Calculated properties

With PBEsol + a Boltzmann size-effect model, we obtain for B19 RhMo (monocrystalline with (100) top facet, current flow in the plane of that facet and normal to [010], zero surface specularity) (remark: not checked against measurements; its bulk resistivity comes from a calculation that missed its lab check; the lattice has imaginary phonons at 295 K in one or more functionals) a 295 K resistivity of a square nanowire, 5 nm × 5 nm cross-section of 25.4 μΩ·cm, a 295 K resistivity of a square nanowire, 10 nm × 10 nm cross-section of 17.9 μΩ·cm and a 295 K resistivity of a square nanowire, 20 nm × 20 nm cross-section of 14.3 μΩ·cm.

Calculations on the gas-phase reaction Al(Me-amd)I2 → Al(CH3NC(CH3)NCH2)I2 + H (Me-amd: N,N'-dimethylacetamidinate) with CCSD(T)//PBE0-D3(BJ) (remark: not checked against measurements) yield an enthalpy of reaction at 298 K of 375.5 kJ mol⁻¹.

Calculations on trimethoxy(propyl)silane adsorbed on amorphous HfO2 film surface with an areal OH density of 6.7/nm² (1.19 nm² supercell) with ωB97M-V//r2SCAN+rVV10 (remark: not checked against measurements; one patch of a glass that a learned potential made) yield an adsorption energy for molecular (undissociated) adsorption, negative if favourable of -1.67 eV.

Calculations on the loss of one H atom from adsorbed NH3 to the Ru(10-15) surface, leaving NH2* and H*, at an oxygen precoverage of 8.9 atoms per nm² (surface cell area 1.35 nm²) with rev-vdW-DF2 (remark: not checked against measurements; the layer rearranges into a higher form than its reference, and a lower one may exist; the search may have missed a lower arrangement of the layer) yield an energy of reaction with all species adsorbed separately of 0.65 eV.

Calculations on the argon–titanium neutral-atom pair in isolation (lowest-lying electronic state obtained) with scalar-relativistic r2SCAN yield a ΔE from the lowest to the next-lowest electronic configuration found at R = 0.2 Å of 0.89 eV, a ΔE from the lowest to the next-lowest electronic configuration found at R = 0.25 Å of 0.29 eV, a ΔE from the lowest to the next-lowest electronic configuration found at R = 0.3 Å of 0.57 eV, a ΔE from the lowest to the next-lowest electronic configuration found at R = 0.35 Å of 0.44 eV, a ΔE from the lowest to the next-lowest electronic configuration found at R = 0.4 Å of 0.69 eV and a ΔE from the lowest to the next-lowest electronic configuration found at R = 0.5 Å of 0.75 eV.

Calculations on the gas-phase reaction Ru(allyl)2(CO)2 + H2 → Ru(allyl)H(CO)2 + propene with ωB97M-V//PBE0-D3(BJ) (remark: not checked against measurements; oxidative addition wasn't searched) yield a one-step enthalpic barrier at 298 K, measured from the isolated reactants of 111.7 kJ mol⁻¹, a Gibbs free energy of activation at 298 K and 1 bar (one step, relative to separated reactants) of 142 kJ mol⁻¹, a Gibbs free energy of activation at 500 K and 1 bar (one step, relative to separated reactants) of 164 kJ mol⁻¹ and a Gibbs free energy of activation at 700 K and 1 bar (one step, relative to separated reactants) of 187 kJ mol⁻¹.

With r2SCAN, we obtain for a metal–insulator–metal stack of a-SiO2 between Ru(0001) electrodes, with 1.1 more O atoms per nm² (remark: one small model of the interface) an areal Bader electron transfer to the metal gate (positive = gate gains electrons) of -1.57 per nm².

With ωB97M-V/SMD//B3LYP-D4, we obtain for the Si-Ge bond-breaking step in wet etching of SiGe (modeled by the Si(SiH3)2(OH)-GeH3 cluster) by liquid water (extra explicit H2O: 3, medium: pure water, mechanism: direct with no adduct) (remark: this method missed its lab check) an electronic energy of the entrance-channel complex relative to the separated-reactant asymptote of -34.3 kJ mol⁻¹, an electronic energy of the first transition state relative to the separated reactants (Si-O forms, Si-Ge breaks and H transfer) of 30.6 kJ/mol, a ΔE_elec of the intermediate (bond ruptured, new substituent on the central atom) relative to infinitely separated reactants of 31.3 kJ mol⁻¹, a ΔE(TS2, H transfer) relative to separated reactants of 32.0 kJ mol⁻¹ and an Eel(product complex) − Eel(separated reactants) of -95.2 kJ mol⁻¹.

Calculations on HfO2 with the monoclinic P21/c structure and dual cation substitution by Lu (12.5%) and Ta (12.5%) (σ = 0, single SQS configuration, Hf24Lu4Ta4O64) with HSE06 yield a mean strain-clamped static permittivity, electronic plus ionic of 17.8, a smallest principal component of the clamped static dielectric tensor of 14.8, an intermediate principal value of the clamped static dielectric tensor of 18.3 and a largest principal static εr at constant strain of 20.3.

Calculations on Sn at the Σ5 (001) twist GB in bcc Mo (1 solute atom per 0.99 nm²) with PBEsol (remark: only its sign in r2SCAN was checked against measurements) yield a Rice-Wang change in cleavage work per impurity atom (negative when embrittling), impurity left in place on cleavage of -1.46 eV.

Calculations on a short-circuited metal-ferroelectric-metal capacitor of P4mm PbTiO3(001) with RuO2-terminated SrRuO3(001) as the metal (17 cation planes thick, ending in PbO, cubic perovskite SrRuO3 strained to fit the film, abrupt single-domain model, with Ba in place of all the outermost cations at its top interface, polarized away from the top interface) with RPBE on r2SCAN+rVV10 geometries (remark: not checked against measurements; sensitive to spin; a band edge is near the Fermi level in r2SCAN+rVV10, so carriers may spill into the film; a band edge is near the Fermi level in r2SCAN+rVV10, so carriers may spill into the film in the reference capacitor) yield an n-type Schottky barrier shift at the top interface with respect to the stoichiometric case of 0.21 eV.

Calculations on the polar Pca2₁ phase of HfO2 with 9.38 cat.% Mg and compensating vacancies on 4.69% of O sites (σ = 0, single SQS configuration, Hf29Mg3O61) with r2SCAN+rVV10 (remark: not checked against measurements) yield a lattice constant a of 5.187 Å, a b lattice parameter of 5.020 Å and a unit-cell parameter c of 5.050 Å.

Calculations on the gas-phase dissociation GeMe3(SiH3) → GeMe2(SiH3) + CH3 with r2SCAN-D4//ωB97X-D3(BJ) (remark: not checked against measurements) yield a 0 K bond dissociation energy of 3.02 eV.

Calculations on a substitutional oxygen atom in diamond cubic elemental silicon in #227 (off-site O (O_i-vacancy-like), q = -1, spin moment 1 μB per defect, n_def = 1×10²⁰ cm⁻³, carrier scattering not included) with HSE06 (partly with r2SCAN force constants) + T-matrix and Boltzmann transport (remark: the same calculation in r2SCAN missed its lab check on dopants that give free carriers; leaves out scattering by the defect's spin or reorientation; from a small supercell, whose images affect the defect strongly) yield an average rate of phonon scattering by defects at 1 THz of 0.39 ns⁻¹, an average rate of phonon scattering by defects at 1.5 THz of 2.5 ns⁻¹, an average rate of phonon scattering by defects at 2 THz of 13 ns⁻¹, an average rate of phonon scattering by defects at 3 THz of 260 ns⁻¹, an average rate of phonon scattering by defects at 4 THz of 150 ns⁻¹ and an average rate of phonon scattering by defects at 6 THz of 150 ns⁻¹.

Calculations on a surface W atom (bonded to 10 W, and to O of the adsorbate; 0.1 Å above the adsorbate-free surface's top heavy atom; one of 6 alike) beside intact adsorbed RuO4 on clean W(110) (coverage 0.88 × 10¹⁴ cm⁻²) with RPBE ΔSCF on r2SCAN+rVV10 geometries (remark: its lab check passed, but had no case like this; partly dissociated, with a bond stretched by over 18%; at best metastable, as a reacted form is lower) yield a W 4f7/2 core-electron binding energy (CEBE) from EF on a scale anchored to one measured line of 31.39 eV and a W 4f7/2 chemical shift referenced to the substrate's own W 4f7/2 line of 0.00 eV.

With r2SCAN, we obtain for C in Fd-3m (in compression along [111], other stresses relaxed) a compressive Cauchy stress at a compressive strain of 12% of 204.2 GPa, a compressive Cauchy stress at a compressive strain of 14% of 248.9 GPa, a compressive Cauchy stress at a compressive strain of 16% of 296.5 GPa, a compressive Cauchy stress at a compressive strain of 18% of 346.7 GPa, a compressive Cauchy stress at a compressive strain of 20% of 398.7 GPa and a compressive Cauchy stress at a compressive strain of 22% of 451.5 GPa.

Calculations on F⁺ fragment ion production via e⁻ + TaF5(OH2) → TaF4(OH2) + F⁺ + 2e⁻ in the gas phase with PBE0-D3(BJ)//ωB97X-D3(BJ) (remark: not checked against measurements) yield a thermochemical threshold at 0 K of 23.54 eV.

With r2SCAN ΔSCF on r2SCAN+rVV10 geometries, we obtain for a Si atom (in ClSi; bonded to Cl, and to 3 Rh of the surface) of reacted SiCl2 (split into ClSi (on Rh) and Cl (on Rh)) on clean Rh(111) (coverage 1.01 × 10¹⁴ cm⁻²) (remark: its lab check passed, but had no case like this; other products may be lower) a Si 2p3/2 core-electron binding energy (CEBE) from EF on a scale anchored to one measured line of 99.59 eV.

Calculations on hexagonal GaN (gallium mononitride) in #186 (WZ, [2-1-10] tension, other σij = 0) with r2SCAN yield an elastic strain energy per atom under a tensile strain of 1% of 1.0 meV atom⁻¹, an elastic strain energy per atom under a tensile strain of 2.5% of 6.4 meV atom⁻¹, an elastic strain energy per atom under a tensile strain of 5% of 24.6 meV atom⁻¹, an elastic strain energy per atom under a tensile strain of 7.5% of 53.1 meV atom⁻¹, an elastic strain energy per atom under a tensile strain of 10% of 90.6 meV atom⁻¹ and an elastic strain energy per atom under a tensile strain of 12.5% of 135.2 meV atom⁻¹.

With HSE06+D3(BJ)//r2SCAN+rVV10, we obtain for Cu_2 on single-layer MoSe2 (most favorable adsorption geometry found, cluster unreacted with the surface) (remark: the same calculation in r2SCAN+rVV10 missed its lab check) an Eb = [n E_adatom/slab − E_cluster/slab − (n − 1) E_slab]/n of 0.28 eV, a reaction energy for cluster(N) → cluster(N−1) + isolated adatom, all adsorbed of 0.57 eV and a per-atom atomisation energy of the adsorbed cluster into gas-phase atoms, leaving the clean slab of 1.67 eV.

Calculations on Co on In's site in ZnInGaO4 in R3m (ordered model, neutral) with HSE06 (remark: its small supercell probably lowers the symmetry) yield a smallest eigenvalue of the on-site force-constant matrix of Co of 21.9 eV/Å², an on-site IFC of Co (intermediate axis) of 22.9 eV/Å² and an on-site force constant of Co along the stiffest direction of 23.0 eV/Å².

With HSE06, we obtain for palladium at the silicon position in alpha-quartz silicon(IV) oxide (remark: less sure for a partly filled d or f shell; the host's gap may be too narrow) a transition level ε(+/0) measured from the VBM of 0.87 eV, a transition level ε(+/0) measured down from the CBM of 6.96 eV, a transition level ε(0/-) measured from the VBM of 2.72 eV, a transition level ε(0/-) measured down from the CBM of 5.11 eV, a transition level ε(-/2-) measured from the VBM of 5.25 eV and a transition level ε(-/2-) measured down from the CBM of 2.57 eV.

With PBEsol, we obtain for Co diffusion along the Σ5 (210)[001] symmetric tilt grain boundary in bcc Nb (remark: the same calculation in r2SCAN missed its lab check) an energy difference between substitutional Co and the most stable state of Co there of 0.20 eV, an energy of the Co_Nb–v_Nb pair above the most favourable Co configuration there of 0.85 eV and a Co interstitial(cy) energy relative to the Co ground-state configuration there of 0.00 eV.

Calculations on wurtzite AlN with Mg on 16.7% of the cation sites and Hf on 16.7% of the cation sites ((0001) film at -3% biaxial strain, one quasi-random Al32Mg8Hf8N48 cell) with r2SCAN (remark: the same calculation in r2SCAN+rVV10 missed its lab check) yield an electromechanical coupling coefficient k_t² of 6.5 %.

Calculations on the oxygen vacancy with 2 adjacent Hf replaced by 2 La near the interface between amorphous HfO2 and amorphous In2O3 (z = 5.4 Å into amorphous HfO2, with z = 0 at interface 1) with r2SCAN (remark: one site in one model; shallow levels aren't counted) yield an energetically favored charge state with the Fermi level at the top of the valence band of amorphous In2O3 of 2 e and a stable charge state at the CBM of amorphous In2O3 of 0.00 e.

With ωB97M-V//ωB97X-D3(BJ), we obtain for the gas-phase dissociation InEt3⁺ → InEt2⁺ + C2H5 (remark: not checked against measurements) a dissociation energy at 0 K of 0.71 eV.

Calculations on the reaction C (second layer) + Ge (top layer) → C (top layer) + Ge (second layer) (direct exchange between the top two layers; the two bonded atoms swap places directly, with no adatom or vacancy to help) on clean Si(001)-(2×1) capped with a single atomic layer of Ge (2.36 nm² surface cell) with transition-state theory on rev-vdW-DF2//r2SCAN+rVV10 (remark: not checked against measurements) yield a log10(k/s⁻¹) at 400 °C of -2.4, a log10(k/s⁻¹) at 600 °C of 1.3, a log10(k/s⁻¹) at 800 °C of 3.7 and a log10(k/s⁻¹) at 1000 °C of 5.3.

With r2SCAN+rVV10, we obtain for monoclinic P21/c HfO2 with 3.12% cation-site Mg doping and 1.56% of O sites vacant for charge compensation (film constrained in plane to the (111) net of the polar phase, biaxially strained by +1%, own lowest-energy orientation, alloy modeled by one Hf31MgO63 SQS) (remark: not checked against measurements) a mean strain-clamped static permittivity, electronic plus ionic of 18.0, a clamped out-of-plane static dielectric constant, long axis tilted ~55° and 2-fold axis ~55° from the film normal, the normal lying within the obtuse angle of 19.7, an orientationally averaged ε∞ of 4.67, a smallest principal component of the clamped static dielectric tensor of 15.7, an intermediate principal value of the clamped static dielectric tensor of 18.5 and a largest principal static εr at constant strain of 19.9.

Calculations on a Zn atom (neighbours O at 1.86, 1.87 and 1.92 Å; nearest metal Zn at 2.96 Å; 2.77 Å from the defect) at interstitial H (charge +1; as a hydroxyl; nearest metals Zn at 2.4 Å, Ga at 2.5 Å, Zn at 2.6 Å, Zn at 2.8 Å and Zn at 2.9 Å) in amorphous In-Ga-Zn oxide (In:Ga:Zn = 1:3:6) with r2SCAN (remark: not checked against measurements; a learned potential made the glass; without the cell's charged background, about 0.2 eV higher per unit of positive charge; with the core hole its sign may differ) yield an initial-state chemical shift of the Zn 1s binding energy from its mean in the defect-free film of 0.61 eV and a Zn 1s binding energy shift in the initial-state approximation, relative to the same atom without the defect of 0.36 eV.

With RPBE//rev-vdW-DF2, we obtain for the decomposition of chemisorbed or physisorbed CH3C to surface-bound CH2C and H on Al/Ni-terminated NiAl(110) an activation energy from the adsorbed reactant of 1.00 eV.

Calculations on the midpoint configuration between AbC AcB and AbC BaC in antiparallel-stacked bilayer ZrSe2 (P⊥ = 8 GPa, sites bottom → top, anions uppercase) with HSE06-D3(BJ) on r2SCAN+rVV10 geometries (remark: not checked against measurements; sensitive to the layer spacing, which this method didn't relax) yield a relative energy (enthalpy) vs. AbC AcB stacking of 73.92 meV per unit cell.

Calculations on H interstitial at the (112)[1-10] symmetric tilt GB in C11b MoSi2 (1 solute atom per 0.82 nm²) with r2SCAN (remark: not checked against measurements) yield a Rice-Wang change in cleavage work per impurity atom (negative when embrittling), impurity left in place on cleavage of -0.47 eV, a change in work of separation per unit area (solute left in its as-cleaved position) of -0.09 J/m2 and an E_seg^FS of an interstitial solute from bulk MoSi2, solute kept at its as-cleaved position (negative = bound) of -1.42 eV.